| crystal | case | method | remark | result |
|---|---|---|---|---|
| bare W(100) surface | one impact of a neutral 25 eV He atom, projectile launched perpendicular to the surface, aimed to miss top-layer tungsten by 1.08 Å and tungsten 1.5 Å deep by 1.44 Å, 0 K substrate, depths taken from the highest host atom, negative above it | r²SCAN molecular dynamics | one trajectory, not a mean | kinetic energy (KE) of the substrate atoms at a simulation time of 12.4 fs 0.24 eV; kinetic energy (KE) of the substrate atoms at a simulation time of 15.1 fs 0.79 eV; kinetic energy (KE) of the substrate atoms at a simulation time of 19.1 fs 1.71 eV; kinetic energy (KE) of the substrate atoms at a simulation time of 20.6 fs 2.27 eV; kinetic energy (KE) of the substrate atoms at a simulation time of 28.7 fs 3.41 eV; kinetic energy (KE) of the substrate atoms at a simulation time of 33.5 fs 3.84 eV |
| F-terminated Si(100)-(2×1) (one F per dimer atom) | one impact of a neutral 25 eV Ar atom, incident along the normal, on a line that passes 1.31 Å from Si 2.5 Å below the top and 0.63 Å from Si 3.9 Å below the top, slab at 0 K, depths below the host's highest atom, negative above it | r²SCAN molecular dynamics | one trajectory, not a mean | kinetic energy (KE) of the substrate atoms at a simulation time of 1.2 fs 0.00 eV; kinetic energy (KE) of the substrate atoms at a simulation time of 7.1 fs 0.00 eV; kinetic energy (KE) of the substrate atoms at a simulation time of 13 fs 0.01 eV; kinetic energy (KE) of the substrate atoms at a simulation time of 19 fs 0.10 eV; kinetic energy (KE) of the substrate atoms at a simulation time of 25.1 fs 0.42 eV; kinetic energy (KE) of the substrate atoms at a simulation time of 31.3 fs 0.75 eV |
| bare Pt(111) surface | one impact of a neutral 6.8 eV Xe atom, 30° off normal, 0 K slab, initial line of flight 1.00 and 1.90 Å from two Pt atoms of the top layer, depth z positive into the slab from the outermost host atom | r²SCAN molecular dynamics | one trajectory, not a mean | kinetic energy (KE) of the substrate atoms at a simulation time of 118.4 fs 2.31 eV; kinetic energy (KE) of the substrate atoms at a simulation time of 160.4 fs 2.04 eV; kinetic energy (KE) of the substrate atoms at a simulation time of 196.4 fs 1.81 eV; kinetic energy (KE) of the substrate atoms at a simulation time of 232.4 fs 1.75 eV; kinetic energy (KE) of the substrate atoms at a simulation time of 304.4 fs 1.70 eV; kinetic energy (KE) of the substrate atoms at a simulation time of 340.4 fs 2.16 eV |